We ran r2SCAN+U on Pu2Rb3Br8 (No. 12) and found that its orbital-resolved DOS at EF for Pu 6d (eV⁻¹ per Pu atom) is 0.067, its orbital-resolved DOS at EF for Pu 5f (eV⁻¹ per Pu atom) is 4.60 and its orbital-resolved DOS at EF for Br 4p (eV⁻¹ per Br atom) is 0.039.
When Fe4Co8GaSi3 (R-3m) is calculated with r2SCAN, the orbital-resolved DOS at EF for Fe 3d (eV⁻¹ per Fe atom) is 0.060, the orbital-resolved DOS at EF for Co 3d (eV⁻¹ per Co atom) is 0.11, the orbital-resolved DOS at EF for Ga 4s (eV⁻¹ per Ga atom) is 0.032, the orbital-resolved DOS at EF for Ga 4p (eV⁻¹ per Ga atom) is 0.19 and the orbital-resolved DOS at EF for Si 3p (eV⁻¹ per Si atom) is 0.19.
We ran r2SCAN on GaIr3Y2Si4 (No. 115) and found that its orbital-resolved DOS at EF for Y 4d (eV⁻¹ per Y atom) is 0.58, its orbital-resolved DOS at EF for Ir 5d (eV⁻¹ per Ir atom) is 0.45, its orbital-resolved DOS at EF for Ga 4s (eV⁻¹ per Ga atom) is 0.045, its orbital-resolved DOS at EF for Ga 4p (eV⁻¹ per Ga atom) is 0.24 and its orbital-resolved DOS at EF for Si 3p (eV⁻¹ per Si atom) is 0.28.
We ran r2SCAN on CdLa5Si2 (No. 140) and found that its orbital-resolved DOS at EF for La 5d (eV⁻¹ per La atom) is 1.05, its orbital-resolved DOS at EF for La 4f (eV⁻¹ per La atom) is 0.090, its orbital-resolved DOS at EF for Cd 4d (eV⁻¹ per Cd atom) is 0.016 and its orbital-resolved DOS at EF for Si 3p (eV⁻¹ per Si atom) is 0.25.
When Ni6BaP2 (No. 123) is calculated with r2SCAN, the orbital-resolved DOS at EF for Ba 5d (eV⁻¹ per Ba atom) is 0.26, the orbital-resolved DOS at EF for Ni 3d (eV⁻¹ per Ni atom) is 1.09 and the orbital-resolved DOS at EF for P 3p (eV⁻¹ per P atom) is 0.36.
We ran r2SCAN on Sn4AuRh (No. 55) and found that its orbital-resolved DOS at EF for Rh 4d (eV⁻¹ per Rh atom) is 0.47, its orbital-resolved DOS at EF for Au 5d (eV⁻¹ per Au atom) is 0.074, its orbital-resolved DOS at EF for Sn 5s (eV⁻¹ per Sn atom) is 0.063 and its orbital-resolved DOS at EF for Sn 5p (eV⁻¹ per Sn atom) is 0.26.
We ran r2SCAN on Sr2ZnGe3 (P63/mmc) and found that its orbital-resolved DOS at EF for Sr 4d (eV⁻¹ per Sr atom) is 0.067, its orbital-resolved DOS at EF for Zn 3d (eV⁻¹ per Zn atom) is 0.006, its orbital-resolved DOS at EF for Ge 4s (eV⁻¹ per Ge atom) is 0.020 and its orbital-resolved DOS at EF for Ge 4p (eV⁻¹ per Ge atom) is 0.11.
When MgAg6Al6 (P6/mmm) is calculated with r2SCAN, the orbital-resolved DOS at EF for Ag 4d (eV⁻¹ per Ag atom) is 0.043 and the orbital-resolved DOS at EF for Al 3p (eV⁻¹ per Al atom) is 0.22.
When NiYP2 (No. 119) is calculated with r2SCAN, the orbital-resolved DOS at EF for Y 4d (eV⁻¹ per Y atom) is 0.33, the orbital-resolved DOS at EF for Ni 3d (eV⁻¹ per Ni atom) is 0.34 and the orbital-resolved DOS at EF for P 3p (eV⁻¹ per P atom) is 0.23.
When CuPdTe3 (P21/m) is calculated with r2SCAN+rVV10, the orbital-resolved DOS at EF for Cu 3d (eV⁻¹ per Cu atom) is 0.18, the orbital-resolved DOS at EF for Pd 4d (eV⁻¹ per Pd atom) is 0.25, the orbital-resolved DOS at EF for Te 5s (eV⁻¹ per Te atom) is 0.025 and the orbital-resolved DOS at EF for Te 5p (eV⁻¹ per Te atom) is 0.46.
When ZnNi9Hf2 (No. 123) is calculated with r2SCAN, the orbital-resolved DOS at EF for Hf 5d (eV⁻¹ per Hf atom) is 0.19, the orbital-resolved DOS at EF for Ni 3d (eV⁻¹ per Ni atom) is 0.42 and the orbital-resolved DOS at EF for Zn 3d (eV⁻¹ per Zn atom) is 0.016.
We ran r2SCAN on MoCrRh6 (P4/mmm) and found that its orbital-resolved DOS at EF for Mo 4d (eV⁻¹ per Mo atom) is 0.64, its orbital-resolved DOS at EF for Cr 3d (eV⁻¹ per Cr atom) is 1.27 and its orbital-resolved DOS at EF for Rh 4d (eV⁻¹ per Rh atom) is 0.69.
When FeYb2C4 (No. 72) is calculated with r2SCAN, the orbital-resolved DOS at EF for Yb 5d (eV⁻¹ per Yb atom) is 0.21, the orbital-resolved DOS at EF for Yb 4f (eV⁻¹ per Yb atom) is 1.76, the orbital-resolved DOS at EF for Fe 3d (eV⁻¹ per Fe atom) is 0.58 and the orbital-resolved DOS at EF for C 2p (eV⁻¹ per C atom) is 0.15.
When Cu5O12P2 (No. 14) is calculated with r2SCAN, the orbital-resolved DOS at EF for Cu 3d (eV⁻¹ per Cu atom) is 0.19, the orbital-resolved DOS at EF for P 3p (eV⁻¹ per P atom) is 0.004 and the orbital-resolved DOS at EF for O 2p (eV⁻¹ per O atom) is 0.12.
We ran r2SCAN on Sn2Ag2YLa (No. 156) and found that its orbital-resolved DOS at EF for La 5d (eV⁻¹ per La atom) is 0.23, its orbital-resolved DOS at EF for La 4f (eV⁻¹ per La atom) is 0.019, its orbital-resolved DOS at EF for Y 4d (eV⁻¹ per Y atom) is 0.23, its orbital-resolved DOS at EF for Ag 4d (eV⁻¹ per Ag atom) is 0.022, its orbital-resolved DOS at EF for Sn 5s (eV⁻¹ per Sn atom) is 0.003 and its orbital-resolved DOS at EF for Sn 5p (eV⁻¹ per Sn atom) is 0.067.
When Zn11Sc3 (No. 71) is calculated with r2SCAN, the orbital-resolved DOS at EF for Sc 3d (eV⁻¹ per Sc atom) is 1.23 and the orbital-resolved DOS at EF for Zn 3d (eV⁻¹ per Zn atom) is 0.010.
We ran r2SCAN+rVV10 on Ga2Ba6NF (No. 225) and found that its orbital-resolved DOS at EF for Ba 5d (eV⁻¹ per Ba atom) is 0.50, its orbital-resolved DOS at EF for Ga 4s (eV⁻¹ per Ga atom) is 0.018, its orbital-resolved DOS at EF for Ga 4p (eV⁻¹ per Ga atom) is 1.24, its orbital-resolved DOS at EF for N 2p (eV⁻¹ per N atom) is 0.018 and its orbital-resolved DOS at EF for F 2p (eV⁻¹ per F atom) is 0.002.
When Sn4Ag3 (No. 12) is calculated with r2SCAN, the orbital-resolved DOS at EF for Ag 4d (eV⁻¹ per Ag atom) is 0.060, the orbital-resolved DOS at EF for Sn 5s (eV⁻¹ per Sn atom) is 0.089 and the orbital-resolved DOS at EF for Sn 5p (eV⁻¹ per Sn atom) is 0.43.
We ran r2SCAN on AlInAu2La (No. 129) and found that its orbital-resolved DOS at EF for La 5d (eV⁻¹ per La atom) is 1.13, its orbital-resolved DOS at EF for La 4f (eV⁻¹ per La atom) is 0.11, its orbital-resolved DOS at EF for Au 5d (eV⁻¹ per Au atom) is 0.12, its orbital-resolved DOS at EF for In 5s (eV⁻¹ per In atom) is 0.032, its orbital-resolved DOS at EF for In 5p (eV⁻¹ per In atom) is 0.42 and its orbital-resolved DOS at EF for Al 3p (eV⁻¹ per Al atom) is 0.64.
When Cr2MoV8 (No. 12) is calculated with r2SCAN, the orbital-resolved DOS at EF for V 3d (eV⁻¹ per V atom) is 1.25, the orbital-resolved DOS at EF for Mo 4d (eV⁻¹ per Mo atom) is 0.46 and the orbital-resolved DOS at EF for Cr 3d (eV⁻¹ per Cr atom) is 0.74.
When Sn3Eu (No. 221) is calculated with r2SCAN, the orbital-resolved DOS at EF for Eu 5d (eV⁻¹ per Eu atom) is 0.21, the orbital-resolved DOS at EF for Eu 4f (eV⁻¹ per Eu atom) is 0.26, the orbital-resolved DOS at EF for Sn 5s (eV⁻¹ per Sn atom) is 0.030 and the orbital-resolved DOS at EF for Sn 5p (eV⁻¹ per Sn atom) is 0.21.
When Ta3NbSe2 (P4mm) is calculated with r2SCAN+rVV10, the orbital-resolved DOS at EF for Ta 5d (eV⁻¹ per Ta atom) is 0.63, the orbital-resolved DOS at EF for Nb 4d (eV⁻¹ per Nb atom) is 1.12 and the orbital-resolved DOS at EF for Se 4p (eV⁻¹ per Se atom) is 0.14.
We ran r2SCAN on Nb14TaGe (No. 123) and found that its orbital-resolved DOS at EF for Ta 5d (eV⁻¹ per Ta atom) is 0.92, its orbital-resolved DOS at EF for Nb 4d (eV⁻¹ per Nb atom) is 1.09, its orbital-resolved DOS at EF for Ge 4s (eV⁻¹ per Ge atom) is 0.13 and its orbital-resolved DOS at EF for Ge 4p (eV⁻¹ per Ge atom) is 0.34.
We ran r2SCAN on Ni7Sc3Si4 (No. 12) and found that its orbital-resolved DOS at EF for Sc 3d (eV⁻¹ per Sc atom) is 0.61, its orbital-resolved DOS at EF for Ni 3d (eV⁻¹ per Ni atom) is 0.52 and its orbital-resolved DOS at EF for Si 3p (eV⁻¹ per Si atom) is 0.42.
We ran r2SCAN on In3ZnNb12 (No. 47) and found that its orbital-resolved DOS at EF for Nb 4d (eV⁻¹ per Nb atom) is 1.45, its orbital-resolved DOS at EF for Zn 3d (eV⁻¹ per Zn atom) is 0.052, its orbital-resolved DOS at EF for In 5s (eV⁻¹ per In atom) is 0.037 and its orbital-resolved DOS at EF for In 5p (eV⁻¹ per In atom) is 0.40.
When CoMn3W2 (No. 166) is calculated with r2SCAN, the orbital-resolved DOS at EF for W 5d (eV⁻¹ per W atom) is 0.78, the orbital-resolved DOS at EF for Mn 3d (eV⁻¹ per Mn atom) is 0.68 and the orbital-resolved DOS at EF for Co 3d (eV⁻¹ per Co atom) is 0.74.
When Ir2Rh6V (No. 12) is calculated with r2SCAN, the orbital-resolved DOS at EF for V 3d (eV⁻¹ per V atom) is 0.63, the orbital-resolved DOS at EF for Rh 4d (eV⁻¹ per Rh atom) is 0.95 and the orbital-resolved DOS at EF for Ir 5d (eV⁻¹ per Ir atom) is 0.80.
When Zn5Cu2Ru (No. 139) is calculated with r2SCAN, the orbital-resolved DOS at EF for Ru 4d (eV⁻¹ per Ru atom) is 0.99, the orbital-resolved DOS at EF for Cu 3d (eV⁻¹ per Cu atom) is 0.065 and the orbital-resolved DOS at EF for Zn 3d (eV⁻¹ per Zn atom) is 0.008.
We ran r2SCAN on τ-phase Co21U2B6 and found that its orbital-resolved DOS at EF for U 6d (eV⁻¹ per U atom) is 0.18, its orbital-resolved DOS at EF for U 5f (eV⁻¹ per U atom) is 0.68, its orbital-resolved DOS at EF for Co 3d (eV⁻¹ per Co atom) is 0.98 and its orbital-resolved DOS at EF for B 2p (eV⁻¹ per B atom) is 0.10.
We ran r2SCAN on Fe3Ge (No. 139) and found that its orbital-resolved DOS at EF for Fe 3d (eV⁻¹ per Fe atom) is 0.59, its orbital-resolved DOS at EF for Ge 4s (eV⁻¹ per Ge atom) is 0.049 and its orbital-resolved DOS at EF for Ge 4p (eV⁻¹ per Ge atom) is 0.25.
When Y3Ni3Ga8 (Cm) is calculated with r2SCAN, the orbital-resolved DOS at EF for Y 4d (eV⁻¹ per Y atom) is 0.58, the orbital-resolved DOS at EF for Ni 3d (eV⁻¹ per Ni atom) is 0.52, the orbital-resolved DOS at EF for Ga 4s (eV⁻¹ per Ga atom) is 0.047 and the orbital-resolved DOS at EF for Ga 4p (eV⁻¹ per Ga atom) is 0.26.
We ran r2SCAN+rVV10 on AuAc4I5 (No. 12) and found that its orbital-resolved DOS at EF for Au 5d (eV⁻¹ per Au atom) is 0.090, its orbital-resolved DOS at EF for Ac 6d (eV⁻¹ per Ac atom) is 0.74, its orbital-resolved DOS at EF for Ac 5f (eV⁻¹ per Ac atom) is 0.054 and its orbital-resolved DOS at EF for I 5p (eV⁻¹ per I atom) is 0.032.